Crystal & Symmetry & Case & Functional & ε(0) & observed \\
\hline
ZnAlBTe4 & I-4, No. 82 & - & r2SCAN & 9.8 & - \\
chalcopyrite AGS & I-42d, No. 122 & +1.5% [001] uniaxial strain, lateral dimensions fixed & r2SCAN & 9.2 & unstrained AgGaS2 (chalcopyrite, I-42d): static permittivity 8.37 \\
Ca4P2ClBr & P2/m, No. 10 & - & r2SCAN & 13.0 & - \\
Cu3TaS2Te2 & Cmm2 & - & r2SCAN & 7.5 & - \\
strontium thioaluminate & I422, No. 97 & +0.8% biaxial strain parallel to (110) & r2SCAN+D3(BJ) & 8.6 & - \\
KRb2Cu3AsP & R3m, No. 160 & - & PBEsol & 13.3 & - \\
BaMgZrSe4 & P4/nbm, No. 125 & - & r2SCAN & 7.8 & - \\
MgCN2 & R-3m & - & r2SCAN & 8.1 & - \\
CsPb2F5 & I4/mmm, No. 139 & +1.6% uniaxial strain parallel to [100] & r2SCAN & 25.9 & - \\
MgCdZn2S4 & R3m, No. 160 & -2.4% uniaxial strain parallel to [11-20] & r2SCAN & 8.2 & - \\
wurtzite MgTe & P63mc & -3% uniaxial strain along [11-20], other dimensions held & PBEsol & 7.8 & unstrained MgTe (β, wurtzite, P63mc): static permittivity 6.1 \\
KAlSbH & R3m, No. 160 & +2% biaxial strain parallel to (0001) & PBEsol & 10.7 & - \\